Simulation summary

ωB97M-V/C-PCM//B3LYP-D4 with no outer waters and a literature proton hydration energy gives the aqueous equilibrium C2H6O2 ⇌ C2H5O2⁻ + H⁺ (ligand, in any protonation state: ethylene glycol) (remark: the same calculation in ωB97M-V/SMD missed its lab check) a −log₁₀ K_a (T = 25 °C) of 25.6. DFT (r2SCAN) predicts that H interstitial in amorphous In-Ga-Zn-O (In:Ga:Zn = 3:1:1) (q = +1, hydroxyl site: O coordinated by Ga (1.93 Å), Ga (2.11 Å), In (2.62 Å), next O 1.91 Å away from H) (remark: a learned potential made the glass; this method's wavenumbers just missed their lab check) has an ω(O-H), harmonic stretch of 3422 cm^-1, an O-H bond length of 0.982 angstrom and a Q_B(H) of 0.61 e. ωB97M-V/C-PCM//B3LYP-D4 with no outer waters gives the complex formation equilibrium [Ga(H2O)6]³⁺ + C6H4O2²⁻ ⇄ [Ga(C6H4O2)(H2O)4]⁺ + 2 H2O in aqueous medium (ligand, in any protonation state: catecholate) (remark: the same calculation in ωB97M-V/SMD missed its lab check) a log K for binding at 25 °C of 61.1. DFT (r2SCAN) gives a vacancy of Ga next to interstitial H in β-Ga2O3 (C2/m) (charge -2, at a 4-fold site of Ga, 4-fold site of Ga and a 4-fold site of Ga, C1 symmetry, local vibrational mode: the 2nd highest of 2, a bend or wag of H across its bond to O) a fraction of the mode's kinetic energy localized on the defect's H atom of 0.82 and a squared amplitude of the normalised mass-weighted eigenvector on one O atom at a distance of 0.97 Å from the defect H of 0.13.